{"formula": "2-atom ruthenium cluster on the α-cristobalite SiO2(101) surface functionalized with 4.9 Si-CH3 groups/nm²", "xc": "r²SCAN+rVV10", "remark": "this method missed its lab check; reactions weren't searched for, so a lower one may exist", "energy of the surface-bond-breaking configuration relative to the lowest-energy intact configuration [eV]": -1.71}